Simulation summary

| crystal | system | theory | remark | total spin population on the C atoms [electrons] | total spin population on the Pt atoms [electrons] | total spin population on the Si atoms [electrons] |
|---|---|---|---|---|---|---|
| 4H-SiC | platinum on the silicon site (Pt_{Si}), 4H polytype, charge state -2, S = 1, at the hexagonal Si site, approximately C_3v symmetry | r2SCAN on HSE06 geometries | the ground state is unsure | 1.00 | 0.72 | 0.28 |